r2SCAN+rVV10 gives a C atom (in C2H3O2; bonded to 2 O and C) of reacted acetic acid (split into C2H3O2 (on Zn) and H (on O)) on hydroxylated w-ZnO(10-10), 3.0 OH_t + 3.0 OH_b + 3.0 H2O per nm² (θ = 0.75 nm⁻²) (remark: other products may be lower) a shortest C–O bond of 1.26 Å, a C-O bond length (max) of 1.27 Å, a length of the C–C bond of 1.51 Å and a perpendicular height above the outermost heavy atom of the adsorbate-free substrate of 0.9 Å.